DFT results

| crystal | symmetry | case | functional | remark | result |
|---|---|---|---|---|---|
| zinc selenide (ZnSe) | F4̄3m | N_Se at the Se core of the 30° Shockley partial dislocation, Burgers vector 1/6⟨112⟩, line direction ⟨110⟩, glide plane (111), lowest-energy core found, one defect per 16.0 Å of line | r2SCAN | this method missed its lab check in Si; only the best place tried, as it's hardly bound or is repelled; includes the potential of a charged line, which depends on the cell | defect–dislocation interaction energy at EF = Eg/2 above the VBM, attraction counted as positive, charge +1 at the core and -1 in bulk -0.12 eV |
| gallium arsenide (GaAs) | F4̄3m | Cu replacing Ga at the As-core Frank partial of vacancy type, 1/3⟨111⟩ partial dislocation, line along ⟨110⟩, fault in the (111) plane, core configuration of lowest energy found, periodic images of the defect 16.0 Å apart along the line | HSE06 on r²SCAN geometries | the same calculation in r2SCAN missed its lab check in Si | Eb to the dislocation (Eb > 0 attractive), EF − E_VBM = 0.26 eV 1.70 eV; Eb to the dislocation (Eb > 0 attractive), EF − E_VBM = 1.22 eV 0.72 eV |
| Si | Fd3̄m | substitutional S on the Si site at the 30° Shockley partial dislocation, Burgers vector 1/6⟨112⟩, line along ⟨110⟩, glide plane (111), core structure: glide set, with its core atoms paired along the line, one defect per 15.4 Å of line | HSE06 on r²SCAN geometries | the same calculation in r2SCAN missed its lab check | Eb to the dislocation (Eb > 0 attractive), EF − E_VBM = 0.16 eV 0.27 eV; Eb to the dislocation (Eb > 0 attractive), EF − E_VBM = 1.11 eV 1.42 eV |
| Ta | Im-3m | Zn on Ta's site at the 1/2⟨111⟩ edge dislocation, Burgers vector 1/2⟨111⟩, line along ⟨112⟩, glide plane (110), one defect per 8.0 Å of line | r²SCAN on PBEsol geometries | this method missed its lab check | dislocation binding energy Eb (Eb > 0 means attraction) 0.62 eV |
| Ge | Fd3̄m | Cl interstitial at the 90° Shockley partial dislocation, Burgers vector 1/6⟨112⟩, line along ⟨110⟩, glide plane (111), core structure: glide set, with the single-period reconstruction, one defect per 16.1 Å of line | HSE06 on r²SCAN geometries | the same calculation in r2SCAN missed its lab check in Si; the clean core has a lower form, which was corrected for; the core shifts or is rebuilt, so it depends on the defects' spacing; an electronic state is unsure; may include the metastable core's own relaxation | defect–dislocation binding energy for q = +1, positive for attraction 1.45 eV |
| BP | F4̄3m | Ga_P at the P core of the 30° Shockley partial dislocation, Burgers vector 1/6⟨112⟩, line along ⟨110⟩, glide plane (111), core structure: glide set, with its core atoms paired along the line, one defect per 12.8 Å of line | HSE06 on r²SCAN geometries | the same calculation in r2SCAN missed its lab check in Si; includes the potential of a charged line, which depends on the cell | Eb to the dislocation (Eb > 0 attractive), EF − E_VBM = 0.16 eV 1.03 eV; Eb to the dislocation (Eb > 0 attractive), EF − E_VBM = 1.68 eV 1.97 eV |
| AlSb | F-43m | Ge on Al's site at the Sb core of the 90° Shockley partial, Burgers vector 1/6⟨112⟩, line along ⟨110⟩, glide plane (111), core structure: glide set, with the double-period reconstruction, one defect per 17.5 Å of line | HSE06 on r²SCAN geometries | the same calculation in r2SCAN missed its lab check in Si; includes the potential of a charged line, which depends on the cell | Eb to the dislocation (Eb > 0 attractive), EF − E_VBM = 0.31 eV -0.03 eV; Eb to the dislocation (Eb > 0 attractive), EF − E_VBM = 1.01 eV 0.97 eV |
| Pt | Fm3̄m | Pt-site Mg impurity at the 60° dislocation (b = 1/2⟨110⟩), b = 1/2⟨110⟩, ξ ∥ ⟨110⟩, (111) glide plane, defect repeated periodically every 8.3 Å along the line | RPBE on PBEsol geometries | the same calculation in r2SCAN missed its lab check in other metals | dislocation binding energy Eb (Eb > 0 means attraction) 0.06 eV |
| gallium phosphide (GaP) | F4̄3m | Ni_i at the Ga core of the full 60° dislocation, Burgers vector 1/2⟨110⟩, line along ⟨110⟩, glide plane (111), core structure: glide set, with a 5/7 ring and a single period, one defect per 15.4 Å of line | r2SCAN | this method missed its lab check in Si | defect–dislocation binding energy for q = 0, positive for attraction 0.76 eV |
| Mo | Im3̄m | Mo_i at the ⟨100⟩ edge dislocation, slip vector ⟨100⟩ on (011), line sense along ⟨011⟩, one defect per 8.9 Å of dislocation length | RPBE on PBEsol geometries | the same calculation in r2SCAN missed its lab check in other metals; may not be converged with the cell's size | dislocation binding energy Eb (Eb > 0 means attraction) 7.78 eV |
| indium phosphide (InP) | F4̄3m | substitutional Si on the In site at the In core of a Lomer dislocation, Burgers vector 1/2⟨110⟩, line along ⟨110⟩, glide plane (001), core structure: 5/7 ring, one defect per 16.7 Å of line | r2SCAN | this method missed its lab check in Si; includes the potential of a charged line, which depends on the cell; the crystal between the cell's cores is strongly sheared | Eb to the dislocation (Eb > 0 attractive), EF − E_VBM = 0.37 eV 1.44 eV; Eb to the dislocation (Eb > 0 attractive), EF − E_VBM = 0.61 eV 1.44 eV |
| gallium antimonide (GaSb) | F4̄3m | Si_Sb at the Sb core of the 90° Shockley partial dislocation, Burgers vector 1/6⟨112⟩, line along ⟨110⟩, glide plane (111), core structure: glide set, with the double-period reconstruction, one defect per 17.3 Å of line | HSE06 on r²SCAN geometries | the same calculation in r2SCAN missed its lab check in Si; includes the potential of a charged line, which depends on the cell; an electronic state is unsure | defect–dislocation binding energy for q = -1, positive for attraction 0.43 eV |